| formula | symmetry | case | functional | remark | result |
|---|---|---|---|---|---|
| InPd₁₄Mg | P4/mmm | neutral indium-on-palladium antisite defect (site 4 of 5), supercell size: 32 atoms | rev-vdW-DF2 | - | DOS near EF (about ±0.4 eV) 1.100 states/eV per atom |
| Al₅IrHf | P4/mmm | niobium substitutional on hafnium, site fraction 1/4 | r²SCAN | - | DOS near EF (about ±0.4 eV) 0.342 states/eV per atom |
| BaCa2ScTi2O9 | P-3m1 | - | HSE06 | - | DOS near EF (about ±0.4 eV) 0.324 states/eV per atom; highest Gamma-point phonon wavenumber of the calculated cell 792.5 cm⁻¹ |
| h-W₂N₃ | - | - | vdW-DF-C09 | - | DOS near EF (about ±0.4 eV) 0.400 states/eV per atom |
| AlGaHf | P4/nmm | - | BEEF-vdW | - | DOS near EF (about ±0.4 eV) 0.411 states/eV per atom |
| TiHf₃Se₄Te₄ | P3m1 | - | LDA | - | DOS near EF (about ±0.4 eV) 0.374 states/eV per atom |
| Sn₄PtIrCa₂ | Amm2 | - | BLYP | - | DOS near EF (about ±0.4 eV) 0.431 states/eV per atom |
| W2Mo13 | P-1 | neutral Mo vacancy (site 6 of 7), 30-atom cell | PBEsol | - | DOS near EF (about ±0.4 eV) 0.647 states/eV per atom |
| Au₂MgCaBa | I-4m2 | - | HSE06 | - | DOS near EF (about ±0.4 eV) 0.524 states/eV per atom |
| PdPt₃Ca₂Si₄ | C222 | neutral vacancy on the platinum sublattice (5-fold site), supercell size: 30 atoms | HSE06 | - | DOS near EF (about ±0.4 eV) 0.346 states/eV per atom |
| AlFeGe | P4₂/mmc | - | HSE06 | - | DOS near EF (about ±0.4 eV) 0.378 states/eV per atom; VRH shear modulus G 88.50 GPa; Young's modulus (Voigt–Reuss–Hill average) 223.9 GPa; stiffness matrix element C11 325.8 GPa; stiffness matrix element C12 42.30 GPa; stiffness matrix element C13 79.22 GPa |
| Al₅Ba₅Si | P-6m2 | - | HSE12s | doubtful | DOS near EF (about ±0.4 eV) 0.339 states/eV per atom |